PET-OMAD-S (machine-learned potential) run on BeCd4S5 [I-4m2] finished: elastic stiffness constant C44 = 28.37 GPa, ν (Hill average) = 0.350, vL (polycrystal) = 4.511 km s⁻¹, vt (polycrystal) = 2.165 km s⁻¹, θD from elastic constants = 257.5 K
r²SCAN+D3(BJ) run on trigonal SrMg7O8 [P3m1, #156] finished: E_form = -2.83 eV atom⁻¹